Computed values

Task: estimate the harmonic transition-state theory on rev-vdW-DF2 result for the surface reaction CHCO_ads → CHC_ads + O_ads on Ru(0001) with 11.8 × 10¹⁴ cm⁻² of preadsorbed O (surface cell area 1.02 nm²) (remark: this method missed its lab check on clean surfaces' barriers; an adsorbed state may be short-lived).
Answer: log10(kf/s⁻¹) at 200 °C -13.9, log10(kf/s⁻¹) at 300 °C -9.5 and log10(kf/s⁻¹) at 400 °C -6.3